{"compound": "cyclo-C(CC)CHCH(O)CHCH adsorbed on Ru(10-11)", "method": "rev-vdW-DF2", "shortest C–Ru bond length between adsorbate and surface [Å]": 2.06, "shortest O–Ru bond length between adsorbate and surface [Å]": 2.07, "longest intra-adsorbate C-C bond length [Å]": 1.53, "C–O bond distance in the adsorbate [Å]": 1.45}